PBE+D3(BJ) predicts that a freestanding sheet of InTe (R3m, #160) (3-layer) (remark: doubtful) has an E_vac − E_CBM of 4.19 eV.

SCAN gives a (11-20)-oriented Ba2PCl surface (R-3m, #166) (t_film = 9.2 Å) an E_vac − E_CBM of 1.53 eV.

LAK predicts that a freestanding sheet of In6Se5S (remark: doubtful) has an E_vac − E_CBM of 3.88 eV.

r2SCAN+rVV10 gives a freestanding sheet of GaS (P-6m2, #187) (2-layer) an E_vac − E_CBM of 3.83 eV.

LDA gives a (11-20)-oriented B3PAsSb surface (P3m1, #156) (t_film = 3.4 Å) an E_vac − E_CBM of 4.38 eV.

PBEsol predicts that a (100)-oriented BaPbSn2O6 surface (I-42m, #121) (t_film = 11.7 Å) has an E_vac − E_CBM of 5.01 eV.

WC gives a (100)-oriented ordered ZnSe0.5Te0.25S0.25 surface (I-42m, #121) (t_film = 14.2 Å) an E_vac − E_CBM of 3.95 eV.

LAK gives a thin film exposing the (110) face of InN (around 11 Å in thickness) an E_vac − E_CBM of 4.79 eV.